DFT results

HSE06 on r2SCAN geometries run on amorphous Ga-Zn mixed oxide with a molar Ga-to-Zn ratio of 2:1, O atom (neighbours Ga at 1.85 Å (which has 4 O), Ga at 1.85 Å (4 O), Ga at 1.95 Å (4 O); 2.75 Å from the defect) at an O vacancy (charge +1; the missing O was bonded to 3 Ga; nearest metals Ga at 1.8 Å, Ga at 1.9 Å, Ga at 2.7 Å, Ga at 3.4 Å and Zn at 3.4 Å) (remark: a learned potential made the glass; this form is never the stable one in HSE06) finished: s-projected atomic spin population (PAW sphere) = 0.009 electrons, p-orbital spin population in the atom's PAW sphere = 0.037 electrons
HSE06 on r2SCAN geometries run on amorphous Ga-Zn oxide (Ga:Zn = 5:1), O atom (neighbours Ga at 1.82 Å (which has 3 O), Ga at 1.86 Å (4 O), Ga at 2.35 Å (5 O); 2.84 Å from the defect) at an O vacancy holding one H (charge 0; as H on metal; the missing O was bonded to 3 Ga and 1 Zn; nearest metals Ga at 1.6 Å, Ga at 1.9 Å, Ga at 2.3 Å, Zn at 2.7 Å and Ga at 3.4 Å) (remark: a learned potential made the glass; this form is never the stable one in HSE06) finished: s-projected atomic spin population (PAW sphere) = 0.008 electrons, p-orbital spin population in the atom's PAW sphere = 0.101 electrons
r2SCAN run on amorphous In-Ga mixed oxide with a molar In-to-Ga ratio of 2:1, In atom (neighbours O at 2.02, 2.07, 2.09, 2.13 and 2.21 Å; nearest metal In at 3.08 Å; 5.3 Å from the defect) at an O vacancy (charge +1; the missing O was bonded to 2 In and 2 Ga; nearest metals Ga at 1.8 Å, Ga at 1.9 Å, In at 2.6 Å, In at 2.9 Å and Ga at 3.4 Å) (remark: a learned potential made the glass; this form is never the stable one in HSE06) finished: s-projected atomic spin population (PAW sphere) = 0.002 electrons, p-orbital spin population in the atom's PAW sphere = 0.003 electrons, d spin density integrated over the atom's PAW sphere = 0.001 electrons
r2SCAN run on a-In–Ga–Zn–O with cation ratio In:Ga:Zn = 1:1:4, In atom (neighbours O at 2.07, 2.13, 2.17, 2.26, 2.34 and 2.35 Å; nearest metal Ga at 2.96 Å; 4.66 Å from the defect) at an O vacancy (charge +1; the missing O was bonded to 4 Zn; nearest metals Zn at 1.8 Å, Zn at 1.9 Å, Zn at 2.0 Å, Zn at 3.0 Å and Zn at 3.3 Å) (remark: a learned potential made the glass; it may ionize in a larger cell; this form is never the stable one in HSE06) finished: s-projected atomic spin population (PAW sphere) = 0.005 electrons, p-orbital spin population in the atom's PAW sphere = 0.001 electrons, d spin density integrated over the atom's PAW sphere = 0.000 electrons
HSE06 on r2SCAN geometries run on amorphous In-Ga-Zn oxide (In:Ga:Zn = 3:2:1), In atom (neighbours O at 2.06, 2.07, 2.10, 2.10 and 2.48 Å; nearest metal Ga at 3.02 Å; 2.33 Å from the defect) at an O vacancy (charge +1; the missing O was bonded to 3 In and 1 Ga; nearest metals Ga at 1.5 Å, In at 1.9 Å, In at 2.3 Å, In at 2.9 Å and Ga at 3.7 Å) (remark: a learned potential made the glass; this form is never the stable one in HSE06) finished: s-projected atomic spin population (PAW sphere) = -0.001 electrons, p-orbital spin population in the atom's PAW sphere = 0.000 electrons, d spin density integrated over the atom's PAW sphere = 0.003 electrons
HSE06 on r2SCAN geometries run on amorphous Ga₂O₃, Ga atom (neighbours O at 1.87, 1.90, 1.91 and 1.94 Å; nearest metal Ga at 2.69 Å; 1.67 Å from the defect) at an O vacancy (charge +1; the missing O was bonded to 2 Ga; nearest metals Ga at 1.7 Å, Ga at 1.9 Å, Ga at 3.0 Å, Ga at 3.5 Å and Ga at 3.6 Å) (remark: a learned potential made the glass; this form is never the stable one in HSE06) finished: s-projected atomic spin population (PAW sphere) = 0.007 electrons, p-orbital spin population in the atom's PAW sphere = 0.019 electrons, d spin density integrated over the atom's PAW sphere = 0.010 electrons
HSE06 on r2SCAN geometries run on a-In–Ga–Zn–O with cation ratio In:Ga:Zn = 5:1:6, In atom (neighbours O at 2.10, 2.13, 2.17, 2.20 and 2.22 Å; nearest metal Zn at 2.99 Å; 2.16 Å from the defect) at an O vacancy holding one H (charge 0; as H on metal; the missing O was bonded to 1 In and 3 Zn; nearest metals Zn at 1.9 Å, Zn at 2.0 Å, In at 2.2 Å, Zn at 2.2 Å and Zn at 3.1 Å) (remark: a learned potential made the glass; it may ionize in a larger cell; this form is never the stable one in HSE06) finished: s-projected atomic spin population (PAW sphere) = 0.006 electrons, p-orbital spin population in the atom's PAW sphere = 0.004 electrons, d spin density integrated over the atom's PAW sphere = 0.002 electrons
LAK on r2SCAN geometries run on a-In–Ga–Zn–O with cation ratio In:Ga:Zn = 3:1:1, In atom (neighbours O at 2.11, 2.15, 2.18 and 2.19 Å; nearest metal Zn at 2.96 Å; 2.11 Å from the defect) at an O vacancy holding one H (charge 0; as H on metal; the missing O was bonded to 3 In; nearest metals In at 1.9 Å, In at 2.1 Å, In at 2.5 Å, Zn at 2.6 Å and In at 3.6 Å) (remark: a learned potential made the glass; this form is never the stable one in HSE06) finished: s-projected atomic spin population (PAW sphere) = 0.059 electrons, p-orbital spin population in the atom's PAW sphere = 0.071 electrons, d spin density integrated over the atom's PAW sphere = 0.006 electrons
HSE06 on r2SCAN geometries run on amorphous In-Zn oxide (In:Zn = 1:2), In atom (neighbours O at 2.08, 2.09, 2.11, 2.17 and 2.20 Å; nearest metal Zn at 3.05 Å; 4.82 Å from the defect) at an O vacancy (charge +1; the missing O was bonded to 2 In and 2 Zn; nearest metals In at 2.0 Å, Zn at 2.3 Å, Zn at 2.5 Å, In at 2.7 Å and Zn at 3.2 Å) (remark: a learned potential made the glass; it may ionize in a larger cell; this form is never the stable one in HSE06) finished: s-projected atomic spin population (PAW sphere) = 0.002 electrons, p-orbital spin population in the atom's PAW sphere = 0.001 electrons, d spin density integrated over the atom's PAW sphere = 0.001 electrons
LAK on r2SCAN geometries run on InGaZnO₄ in a low-density amorphous state at 5.53 g/cm³, O atom (neighbours Ga at 2.12 Å (which has 5 O), In at 2.12 Å (6 O), In at 2.17 Å (5 O), In at 2.18 Å (4 O); 3.75 Å from the defect) at an O vacancy holding one H (charge 0; as H on metal; the missing O was bonded to 4 In; nearest metals In at 2.1 Å, In at 2.2 Å, In at 2.6 Å, In at 2.7 Å and Ga at 3.6 Å) (remark: a learned potential made the glass; this form is never the stable one in HSE06) finished: s-projected atomic spin population (PAW sphere) = 0.004 electrons, p-orbital spin population in the atom's PAW sphere = 0.056 electrons
r2SCAN run on amorphous Ga-Zn mixed oxide with a molar Ga-to-Zn ratio of 1:1, Zn atom (neighbours O at 1.93, 1.98 and 2.10 Å; nearest metal Ga at 2.84 Å; 1.86 Å from the defect) at an O vacancy (charge +1; the missing O was bonded to 2 Ga and 2 Zn; nearest metals Zn at 1.9 Å, Ga at 2.0 Å, Ga at 2.5 Å, Zn at 2.6 Å and Zn at 3.1 Å) (remark: a learned potential made the glass; this form is never the stable one in HSE06) finished: s-projected atomic spin population (PAW sphere) = 0.055 electrons, p-orbital spin population in the atom's PAW sphere = 0.051 electrons, d spin density integrated over the atom's PAW sphere = 0.008 electrons
r2SCAN run on a-In–Ga–Zn–O with cation ratio In:Ga:Zn = 1:3:2, Zn atom (neighbours O at 1.93, 1.97, 2.02 and 2.31 Å; nearest metal Ga at 2.87 Å; 1.96 Å from the defect) at an O vacancy (charge +1; the missing O was bonded to 2 Ga and 1 Zn; nearest metals Ga at 1.7 Å, Ga at 1.8 Å, Zn at 2.0 Å, Ga at 2.7 Å and Zn at 3.4 Å) (remark: a learned potential made the glass; this form is never the stable one in HSE06) finished: s-projected atomic spin population (PAW sphere) = 0.009 electrons, p-orbital spin population in the atom's PAW sphere = 0.029 electrons, d spin density integrated over the atom's PAW sphere = 0.019 electrons